DFT results

TiTaC (Pnma, #62) by r2SCAN -> volumetric mass density 9.92 g/cc, decomposition energy (negative if stable) 10 meV/atom, cohesive energy 7.48 eV per atom, DOS at the Fermi level 0.48 per eV per atom
MnFe4CoRh2 (P4mm, #99) by r2SCAN -> volumetric mass density 8.86 g/cc, decomposition energy (negative if stable) 39 meV/atom, cohesive energy 4.90 eV per atom, DOS at the Fermi level 0.33 per eV per atom
La2ScAlO6 (I4/m, #87) by r2SCAN -> volumetric mass density 6.16 g/cc, decomposition energy (negative if stable) 25 meV/atom, cohesive energy 6.95 eV per atom
Cd3InNS3 (Cm) by r²SCAN+rVV10 -> volumetric mass density 5.21 g/cc, cohesive energy 3.10 eV per atom
YHf8Al3 (P4/mmm) by r2SCAN -> volumetric mass density 10.64 g/cc, decomposition energy (negative if stable) 69 meV/atom, cohesive energy 5.67 eV per atom, DOS at the Fermi level 0.93 per eV per atom
Tl5Cd8Te5F11 (P-4m2, #115) by r²SCAN+rVV10 -> volumetric mass density 7.03 g/cc, decomposition energy (negative if stable) 19 meV/atom, cohesive energy 3.12 eV per atom
Zr6CuSn2 (Cmcm, #63) by r²SCAN+rVV10 -> volumetric mass density 7.45 g/cc, decomposition energy (negative if stable) 68 meV/atom, cohesive energy 5.59 eV per atom, DOS at the Fermi level 1.03 per eV per atom
Sc3AlO (Pm-3m, #221) by r2SCAN -> volumetric mass density 3.54 g/cc, decomposition energy (negative if stable) -39 meV/atom, cohesive energy 5.27 eV per atom, DOS at the Fermi level 0.64 per eV per atom
SrLa5Al5MoO18 (P4mm, #99) by r2SCAN -> volumetric mass density 6.42 g/cc, decomposition energy (negative if stable) 28 meV/atom, cohesive energy 6.63 eV per atom, DOS at the Fermi level 0.03 per eV per atom
TaVCr (Imma) by r2SCAN -> volumetric mass density 11.00 g/cc, decomposition energy (negative if stable) -9 meV/atom, cohesive energy 5.47 eV per atom, DOS at the Fermi level 0.44 per eV per atom
Sr3Cd2Sb2F4 (I4/mmm) by r²SCAN+rVV10 -> volumetric mass density 5.72 g/cc, decomposition energy (negative if stable) 36 meV/atom, cohesive energy 4.19 eV per atom
LiSi2N3 (Cmc2_1, #36) by r2SCAN -> volumetric mass density 3.00 g/cc, cohesive energy 5.54 eV per atom
Ti2Ni8IrPtAl4 (P4/mmm) by r2SCAN -> volumetric mass density 9.08 g/cc, decomposition energy (negative if stable) 46 meV/atom, cohesive energy 5.24 eV per atom, DOS at the Fermi level 0.36 per eV per atom
MgHf3N (Pm-3m, #221) by r2SCAN -> volumetric mass density 10.79 g/cc, decomposition energy (negative if stable) 140 meV/atom, cohesive energy 5.82 eV per atom, DOS at the Fermi level 0.55 per eV per atom
TaMoNiB2 (Imm2, #44) by r2SCAN -> volumetric mass density 11.20 g/cc, decomposition energy (negative if stable) -21 meV/atom, cohesive energy 6.78 eV per atom, DOS at the Fermi level 0.39 per eV per atom
Hf5Pb3 (P63/mcm) by r2SCAN -> volumetric mass density 13.84 g/cc, cohesive energy 5.15 eV per atom, DOS at the Fermi level 0.544 per eV per atom